Q: What does r2SCAN meta-GGA give for the (001) face of Tl2MgCl4 in C2/m (film thickness 15.1 Å)?
A: The computed lowest direct bandgap is 4.110 eV.

Q: What does MGGAC give for the (11-20) surface of delafossite ScAgO2 in R-3m (8.0 Å film)?
A: The computed lowest direct bandgap is 2.755 eV.